Computed values

Task: estimate the HSE result for a neutral K vacancy (site 1 of 2) in K2TlSbCl6 (R3) (30-atom cell).
Answer: calculated widest band gap in the vicinity of the Fermi level 2.449 eV and calculated occupied-unoccupied gap 0.000 eV

Task: estimate the HSE result for the (010) Cu2HgGeSSe3 surface (Cm, no. 8) (12.1 Å thick).
Answer: calculated bandgap energy 1.25 eV

Task: estimate the rev-vdW-DF2 result for HfZrI2Br2Cl2 (C2, no. 5).
Answer: mixing energy relative to HfZrI4Cl2 and HfZrBr4Cl2 in the C2 structure 0.245 meV atom⁻¹

Task: estimate the r²SCAN result for MgHg4Se3STe (C2221, no. 20).
Answer: E_f -0.47 eV per atom